## amorphous InGaZnO4, O atom (bonded to 1 In, 1 Ga and 1 Zn; 3.84 Å from the defect) at interstitial H (charge +1; as a hydroxyl; nearest metals Zn at 2.3 Å, Zn at 2.3 Å, Zn at 2.6 Å, Zn at 2.6 Å and In at 2.8 Å)
LAK on r²SCAN geometries results
remark: such values missed their lab check; a learned potential made the glass; the sign means little, as η is near 1
quadrupole coupling C_Q of ¹⁷O: 4.09 MHz